CuAlSe2 [P42/m, #84]
functional: PBEsol
remark: without LO-TO splitting
highest zone-center phonon frequency: 426 cm-1

InAlPSb [R3m], -3.6% biaxial strain in the (0001) plane
functional: PBEsol
density of states within about 0.2 eV of the Fermi level: 0.188 states/eV per atom
mean Fermi velocity: 4.656 10⁵ m/s
energy relative to the unstrained cell: 22.61 meV/atom
mean in-plane stress, positive in tension: -3.423 GPa